[LDA] SnZr8 [No. 139], (110)-oriented surface, 20.4 Å slab (remark: doubtful: it includes the strain energy of another functional's geometry): surface energy = 1.92 J/m2
[GAM] Al3Rh2Ru [No. 123], In_Al (8-fold site), substituted fraction x = 1/12: density of states within about 0.4 eV of the Fermi level = 0.348 states/eV per atom
[r²SCAN] Cs2Li3Br5 [C2/m]: volume = 31.4 Å³/atom
[r²SCAN+rVV10] HfV8W3 [No. 156], v_W[0] (next to 3 Hf, 12 V and 1 W), 36-atom host supercell, chemical potentials taken from the elemental phases: defect formation energy = 6.37 eV
[PET-OMat-S (machine-learned potential)] Au4Cu2Sr3 [No. 12]: shear modulus (Hill average) = 19.70 GPa, Young's modulus (Hill average) = 52.05 GPa, Poisson's ratio (Hill average) = 0.321, longitudinal speed of sound in a polycrystal = 2.931 km/s, transverse speed of sound in a polycrystal = 1.504 km/s, elastic Debye temperature = 171.6 K
[r²SCAN] Zr8C3N2 [C2/m], neutral C interstitial, 26-atom cell: largest shift of a host atom = 0.097 Å
[r²SCAN+rVV10] In2AlP3 [Cmc21], (110) surface, 8.0 Å film: surface energy = 0.82 J/m2
[SCAN] NbWGe4 [C2/m], (110) surface, 12.4 Å film: density of states within about 0.2 eV of the Fermi level = 0.446 states/eV per atom
[r²SCAN] Bi2Cs2HgRb2 [No. 166], (11-20)-oriented surface, 12.7 Å slab: ionization energy = 2.68 eV
[LDA] rhombohedral BaBiO3, Se_Bi (site 2 of 2), substituted fraction x = 1/6 (remark: doubtful: it includes the strain energy of another functional's geometry): substitution energy = 0.76 eV
[HISS] Ba4O3 [No. 215], Sr_Ba, substituted fraction x = 1/16: calculated widest gap near the Fermi level = 2.265 eV, calculated gap between filled and empty levels = 0.449 eV
[HSEsol] In3Ni [No. 136], (100)-oriented surface, 16.9 Å slab: calculated band gap = 0.00 eV
[r²SCAN+D3(BJ)-ATM] Pd7AlGe2 [I4/mmm]: energy of formation = -0.56 eV/atom
[PBEsol] C1b MnPtSn: net moment = 1.17 μB/atom; vs measured: saturation moment per atom 1.17 μB (C1b)
[SOGGA11] MgNiO2 [No. 47]: largest spin moment on one atom = 1.295 μB
[r²SCAN] GaNi2O4 [No. 141], Cu_Ni, substituted fraction x = 1/8 (remark: doubtful): substitution energy = 1.14 eV